First-principles data

We ran SCAN+rVV10 on Pb replacing Bi in a sheet of ordered BiSbS1.5Te1.5 (1 in 4) (remark: doubtful) and found that its total spin magnetic moment of the cell is 1 Bohr magnetons and its largest local magnetic moment (spin contribution) is 0.114 Bohr magnetons.

We ran HISS on W replacing Mo in lacunar spinel AlMo4S8 (space group F-43m) (1 in 8) and found that its total spin magnetic moment of the cell is 2 Bohr magnetons and its largest local magnetic moment (spin contribution) is 0.280 Bohr magnetons.

We ran r2SCAN+rVV10 on Co replacing Si in Cu2SiS3 (space group Cmc2_1) (25% Co) (remark: doubtful: the moment doesn't fit the electron count, so bands are partly filled on this k-mesh) and found that its total spin magnetic moment of the cell is 1.781 Bohr magnetons and its largest local magnetic moment (spin contribution) is 1.985 Bohr magnetons.

We ran AM05 on Hf replacing Cd in chalcopyrite cadmium germanium diphosphide (1 in 16) (remark: doubtful: the moment doesn't fit the electron count, so bands are partly filled on this k-mesh) and found that its total spin magnetic moment of the cell is 1.757 Bohr magnetons and its largest local magnetic moment (spin contribution) is 0.597 Bohr magnetons.

When Cd replacing In (site 4 of 5) in GaIn5P2Sb4 (space group Pmm2) (1 in 10) is calculated with PBEsol (remark: doubtful), the total spin magnetic moment of the cell is 0.184 Bohr magnetons and the largest local magnetic moment (spin contribution) is 0.038 Bohr magnetons.

We ran HSE06 on a neutral vacancy on the Cl sublattice in TlLiCs2Cl6 (space group Fm-3m) (30-atom cell) (remark: doubtful) and found that its total spin magnetic moment of the cell is 0.998 Bohr magnetons.

We ran r2SCAN on a neutral Al vacancy in Ti2Cu3Al (space group P63/mmc) (36-atom cell) (remark: doubtful) and found that its total spin magnetic moment of the cell is 19.09 Bohr magnetons.

When Ba substituting for K in KGaH (space group C2/m) (1 in 24) is calculated with r2SCAN+D4 (remark: doubtful), the total spin magnetic moment of the cell is 0.001 Bohr magnetons and the largest local magnetic moment (spin contribution) is 0.000 Bohr magnetons.

We ran r2SCAN+D3(BJ)-ATM on a neutral vacancy on the K sublattice (next to 3 As, 3 K and 3 Rb) in ordered Rb0.5K2.5As (space group P3m1) (24-atom cell) and found that its total spin magnetic moment of the cell is 0.999 Bohr magnetons and its largest local magnetic moment (spin contribution) is 0.226 Bohr magnetons.

We ran r2SCAN+rVV10 on Cl replacing S (site 1 of 4) in Cr5CsS8 (space group C2/m) (1 in 16) (remark: not the ground state) and found that its total spin magnetic moment of the cell is 31 Bohr magnetons and its largest local magnetic moment (spin contribution) is 3.066 Bohr magnetons.

We ran PBEsol on vanadium replacing Cr in scheelite-type strontium chromate(VI) (12.5% V) and found that its total spin magnetic moment of the cell is 1 Bohr magnetons and its largest local magnetic moment (spin contribution) is 0.169 Bohr magnetons.

We ran mBJ on F replacing O in LaOH (space group F-43m) (1 in 8) (remark: doubtful) and found that its total spin magnetic moment of the cell is 1 Bohr magnetons.